Simulation summary

GGA-PBEsol predicts that the point defect Sb(Bi) in cubic BaInBi4 [F-43m] (25% Sb) has a near-Fermi-level density of states (DOS, window half-width ≈ 0.4 eV) of 0.489 states/eV per atom. r²SCAN gives the (110) surface of tetragonal V5W4Ru [P4/mmm] (8.6 Å film) a near-Fermi-level density of states (DOS, window half-width ≈ 0.2 eV) of 0.809 states/eV per atom. GGA-PBEsol gives Ag2Ga4As2Se3S [C2] a calculated density of 5.437 g/cm³, a mean nearest-neighbour (NN) spacing of 2.420 angstrom, a lattice parameter a of 5.594 angstrom, a lattice parameter b of 17.83 angstrom, a length of lattice vector c of 5.595 angstrom and a β angle of the conventional unit cell of 90.53 deg. HSE gives K2NiF4-type dicalcium silicate a lattice parameter a of 3.567 angstrom, a length of lattice vector c of 11.62 angstrom, a calculated density of 3.868 g/cm³, a mean nearest-neighbour (NN) spacing of 1.940 angstrom and a minimum interatomic distance of 1.783 angstrom. Experimentally, Ca2SiO4 (I4/mmm) has a = 3.564, c = 11.66 Å (K2NiF4 type, synthesized at 22-26 GPa, powder X-ray diffraction). Experimentally, Ca2SiO4 (phase not stated) has a density of 3.27 g/cm³ (monoclinic).